Simulation summary

Compound  Space group  Case  Method  Remark  Result
BiMg2N  R-3m  Bi_{i}^{0} defect, 28-atom supercell, referenced to the pure elements  SOGGA11  doubtful: it includes the strain energy of another functional's geometry  formation energy E_f 5.6 eV
AlGeO3  P-31m  (10-10) surface, 12.6 Å film  HSE06  -  mean nearest-neighbour distance 1.792 Å; extent of the slab's atomic coordinates along the surface normal 11.32 Å; minimum nearest-neighbour distance 1.768 Å
Sc3PdO  I4/mcm  (100) surface, 6.0 Å film  HSE06  doubtful: it includes the strain energy of another functional's geometry  surface formation energy 1.4 J m⁻²
HfRh4Zn2Si  P4/mmm  Sb substituting for Si, 1 in 4  optPBE-vdW  doubtful: it includes the strain energy of another functional's geometry  substitutional energy 1.3 eV
NiIr2Ca2  Immm  -  r²SCAN+rVV10  -  density of states within about 0.2 eV of the Fermi energy 0.497 states/eV per atom
Ta4V3C7  R-3m  P substituting for C (site 4 of 4), 14.3% P  HSE06  -  density of states within about 0.4 eV of the Fermi energy 0.364 states/eV per atom
SnGeS3  P2_1/c  Bi_{S} defect (site 2 of 3), 1 out of 24  r²SCAN+rVV10  -  a-axis lattice constant 7.416 Å; lattice parameter b 9.910 Å; unit cell dimension c 7.011 Å; average distance from the impurity site to the 2 nearest atoms 2.704 Å; change in average atomic volume 1.893 %
WMoS2Se2  Pmc21  sheet, 2 layers  LDA  -  electron affinity 4.3 eV
K2SCl6  Fm-3m  -  WC  -  hole effective mass (harmonic mean over directions) 1.861 m_e
Al3AsSb2  P6_3mc  -  LDA  -  electron effective mass m* 0.11 m_e
Ti5Se4  I4/m  (101) surface, 12.9 Å film  LDA  doubtful: it includes the strain energy of another functional's geometry  surface formation energy 1.7 J m⁻²
Fe2ErSi2 (100)  I4/mmm  7.8 Å thick film  PBEsol+DMFT  -  largest long-lived d-shell local moment in the paramagnetic state 1.392 Bohr magnetons; largest unscreened (instantaneous) d-shell local moment 2.056 Bohr magnetons; quasiparticle mass enhancement factor m*/mb 2.607
GaTi2N MAX phase  -  In_{Ti} defect, doped with 6.25% indium  r2SCAN  -  density of states within about 0.4 eV of the Fermi energy 0.431 states/eV per atom
Mo2C (dimolybdenum carbide)  P-31m  Au_{Mo} defect, 1 out of 18  r2SCAN  -  a-axis lattice constant 5.217 Å; unit cell dimension c 4.791 Å; average distance from the impurity site to the 3 nearest atoms 2.265 Å; change in average atomic volume 1.079 %
Co2Pt2Cu  Imm2  -  BLYP  -  density of states within about 0.2 eV of the Fermi energy 1.059 states/eV per atom; spin polarization ratio near the Fermi energy -65.71 %; largest atomic spin magnetic moment 1.778 Bohr magnetons
Cu3Al5  C2/m  -  r2SCAN  -  minimum nearest-neighbour distance 2.565 Å
D019 MoCo3  P63/mmc  -  LDA  -  density of states within about 0.4 eV of the Fermi energy 1.017 states/eV per atom; spin polarization ratio near the Fermi energy -1.66 %; largest atomic spin magnetic moment 0.191 Bohr magnetons
SnAg2Au  I-4m2  Cd_{Au} defect, 1 out of 8  HSE06  doubtful  substitutional energy 0.5 eV
Y2VPO8  I-4m2  N substituting for P, 1 in 4  r²SCAN+D3(BJ)  -  substitutional energy 10.7 eV
Ga3Al5Sb8  R3m  neutral Sb interstitial, 48-atom cell, from the pure elements  GAM  doubtful: it includes the strain energy of another functional's geometry  formation energy E_f 3.7 eV
Hf2Zr2Al3  P6/mmm  Ti substituting for Zr, 1 in 12  r2SCAN  -  density of states within about 0.4 eV of the Fermi energy 0.527 states/eV per atom
CaRuFeSi2  I-4m2  neutral Ru vacancy, 25-atom cell, from the pure elements  r2SCAN  -  formation energy E_f 1.2 eV
LaZrSbO6  P312  -  MACE-MPA-0 (machine-learned potential)  -  ΔHf -2.9 eV atom⁻¹
YPd3Au4  I4/mmm  (100) surface, 10.2 Å film  HSE12  -  vacuum work function 4.5 eV